DFT results

When one impact of a neutral 25 eV Br atom on bare Si(100), with buckled dimers (p(2×2)) (incident along the normal, on a line that passes 1.79 Å from Si at the top and 0.84 Å from Si 1.4 Å below the top, slab at 0 K, at the moment of the greatest force on the projectile) is calculated with PBEsol on r²SCAN geometries (remark: not checked against measurements; one trajectory, not a mean), the potential energy (relative to the slab at rest and the projectile far away) is 1.06 eV.
We ran RPBE on r²SCAN geometries on one impact of a neutral 50 eV Ar atom on α-quartz (SiO₂) (0001) with 9.7 geminal silanols per nm² and 2.8 per nm² of added HCl (incident along the normal, on a line that passes 1.88 Å from Cl 2.1 Å above the top and 0.48 Å from H 0.6 Å above the top, slab at 0 K, at the moment of the greatest force on the projectile) (remark: not checked against measurements; one trajectory, not a mean) and found that its potential energy (relative to the slab at rest and the projectile far away) is 15.43 eV.